V3Co2Pd2Cu (P4/mmm, No. 123) (double counting: fixed, bands: pbesol, kelvin: 600) was studied in PBEsol+DMFT at 600 K with a fixed double counting, paramagnetic, where its DMFT bandgap Eg in the PM phase equals 0.0 eV, its DMFT mass enhancement 1/Z equals 1.36, its DMFT Sommerfeld coefficient per mole of formula units equals 29.6 mJ/(mol K²), its largest dynamically screened local magnetic moment along a single axis in the paramagnetic phase (DMFT) equals 0.37 Bohr magnetons and its largest instantaneous local magnetic moment along one axis from DMFT equals 1.93 Bohr magnetons. Nb4Mn6AuGa (P-3m1, No. 164) (double counting: fixed, bands: r2scan, kelvin: 600) was studied in r2SCAN+DMFT at 600 K with a fixed double counting, paramagnetic, where its DMFT bandgap Eg in the PM phase equals 0.0 eV, its largest dynamically screened local magnetic moment along a single axis in the paramagnetic phase (DMFT) equals 1.09 Bohr magnetons and its largest instantaneous local magnetic moment along one axis from DMFT equals 2.34 Bohr magnetons.